First-principles data

1. Fe21O23 (P1): r2SCAN+U+rVV10 formation energy per atom -1.48 eV per atom
2. Pt3Te2 (R32): r2SCAN+rVV10 mean atomic volume 20.9 Å³/atom
3. Fe3AlC (R-3m), double counting: fixed, kelvin: 600: r2SCAN+DMFT at 600 K with a fixed double counting magnetic-ion contribution to the states at the poorer edge of the DMFT gap (0 if there is no gap or a wide band sets it) 0.00 %
4. CsCu2I3 (Cmcm): HSE06 theoretical direct gap Eg^dir 3.24 eV, theoretical band gap with SOC 3.11 eV